DFT results

compound & space group & system & functional & remark & quadrupole coupling eQVzz/h of ¹⁴N [MHz] & net spin on the atom (in its Voronoi cell) [electrons] \\
\hline
beta-Si3N4 & P63/m & Si on N's site next to interstitial H, charge -1, spin 1/2, on the N site with 3 Si at a mean 1.74 Å, about C1 symmetry, nucleus: N with 3 Si at 1.72 to 1.77 Å, 3.63 Å from the atom with the most spin & r²SCAN on HSE06 geometries & this charge is never the stable one & -2.19 & 0.032 \\